Simulation summary

| Compound | Space group | Case | Functional | Remark | Result | expt. |
|---|---|---|---|---|---|---|
| Pd3S8 | R-3 | - | DFT-r2SCAN | - | incompressibility 76 GPa | - |
| Ge2SiO6 | P42/mnm, no. 136 | - | DFT-r2SCAN | - | CB to CB+1 separation ΔE at the CBM k-point 2.19 eV; smallest separation ΔE_min to the next band for near-edge hole states 0.52 eV; smallest principal effective mass of holes 1.20 m₀; largest principal effective mass of holes 1.87 m₀; depth of the highest opposite-spin valence state below the valence band maximum 0.00 eV; splitting between the top two valence bands at the VBM 0.84 eV | - |
| Sc3ZrN4 | I4/mmm, no. 139 | - | DFT-r2SCAN | - | enthalpy of formation -2.17 eV/atom | - |
| FeMoN2 | P63mc, no. 186 | - | DFT-r2SCAN | - | maximum local magnetic moment 3.43 μB; net magnetization 0.00 T; magnitude of the spin polarization at the Fermi level 0.00 %; E(lowest non-FM order) − E(FM) -6 meV per magnetic atom | - |
| PrIF2 | R-3m | - | r2SCAN+rVV10 | - | V/N 21.5 Å³ per atom | - |
| copper germanate | P2/m, no. 10 | - | r2SCAN+U+rVV10 | - | incompressibility 41 GPa | CuGeO3 (Pmma): bulk modulus = 40 GPa |
| Rh3In2P | P4132, no. 213 | - | DFT-PBEsol | - | crystal density 10.15 g/cm^3; energy relative to competing phases 122 meV per atom; total DOS at the Fermi energy 0.16 per eV per atom | - |
| InHf3S6 | P-31m, no. 162 | - | r2SCAN+rVV10 | - | net magnetic moment μ 0.00 μB/atom | - |
| FeZr4Ru3Te4 | P-43m, no. 215 | - | r2SCAN+rVV10 | - | V/N 20.0 Å³ per atom | - |
| Y2Cu8InSn | P-4m2, no. 115 | (211) surface | DFT-r2SCAN | - | γ_surf 1.25 J/m² | - |
| CrNb4S4 | I4/m, no. 87 | (110) surface | DFT-r2SCAN | - | γ_surf 0.82 J/m² | - |
| stannite Cu2CdSiTe4 | - | - | r2SCAN+rVV10 | - | theoretical band gap 0.75 eV | - |
| SrLa2Co2ThO8 | P4/mmm, no. 123 | - | DFT-HSE06 | - | theoretical minimum direct band gap 3.17 eV; crystal density 7.04 g/cm^3; energy relative to competing phases 39 meV per atom | - |
| Mn5B2As | I4/mcm, no. 140 | - | DFT-r2SCAN | - | enthalpy of formation -0.29 eV/atom | - |
| RhPt4Ga2 | Ibam, no. 72 | - | DFT-r2SCAN | - | crystal density 16.20 g/cm^3; energy relative to competing phases 88 meV per atom; E_coh per atom 5.25 eV/atom; total DOS at the Fermi energy 0.49 per eV per atom | - |
| ordered TiGe0.5Si0.5 | Pmn21, no. 31 | (120) surface, slab: large | BEEF-vdW, on RPBE's structures | - | H adsorption energy (BEEF-vdW) -0.10 eV | - |
| ThAgZn | P63/mmc, no. 194 | neutral Zn vacancy, zinc-rich environment | DFT-r2SCAN | - | defect formation energy 1.27 eV | - |
| MgAl2Te2Se2 | R-3m, no. 166 | - | the study of doping limits (r2SCAN+rVV10, against HSE06's band edges) | - | VBM-referenced Fermi energy at the hole-doping limit 0.90 eV; n-type doping limit below the conduction band minimum 0.35 eV; lower of the n-type and p-type doping limits 0.35 eV | - |
| K3Cu3As2S6 | R32, no. 155 | (01-12) surface | DFT-r2SCAN | - | γ_surf 0.10 J/m² | - |
| FeCo5Al4 | P4/mmm, no. 123 | (111) surface | DFT-r2SCAN | - | γ_surf 2.52 J/m² | - |
| Ti15W17 | Fm-3m | (100) surface | DFT-r2SCAN | - | γ_surf 2.89 J/m² | - |
| palladium diarsenide | Pnnm, no. 58 | (001) surface | r2SCAN+rVV10 | - | γ_surf 1.25 J/m² | - |
| TiBeSi | P63/mmc, no. 194 | - | DFT-r2SCAN | - | incompressibility 142 GPa | - |
| SiC2 | Pna21 | - | r2SCAN, averaged at 300 K, over all directions | - | average effective mass of holes 0.52 m₀ | - |
| Zn15Ti16RuO48 | R3, no. 146 | - | HSEsol | - | theoretical band gap 2.55 eV | - |
| KSr2SmS4 | Cmmm, no. 65 | - | DFT-r2SCAN | 4f levels left out | theoretical minimum direct band gap 2.73 eV; theoretical E_gap with SO coupling 2.63 eV | - |
| MgZr2N3 | Pnma, no. 62 | Cu at infinite dilution | DFT-r2SCAN | - | ΔH_sol(Cu) 1.65 eV; dissolution energy of copper at saturation 1.65 eV; misfit volume of Cu 1.1 Å3; ΔH_sol(saturation) − ΔH_sol(elemental reference) 0.00 eV | - |
| Tl3In3Al2S8 | Cc | - | r2SCAN+rVV10 | - | elastic shear modulus 10 GPa; Young's modulus 28 GPa | - |
| ordered KCd0.5Zn0.5P | Pmmn, no. 59 | - | DFT-HSE06 | - | theoretical band gap 1.28 eV | - |
| hafnium germanate | I-4, no. 82 | - | DFT-r2SCAN | - | crystal density 8.40 g/cm^3; E_coh per atom 6.37 eV/atom | - |
| Al3SbBr6 | P63, no. 173 | - | r2SCAN+rVV10 | - | enthalpy of formation -0.99 eV/atom | - |
| delta′-dititanium nitride | - | (100) surface | DFT-PBEsol | - | γ_surf 2.12 J/m² | - |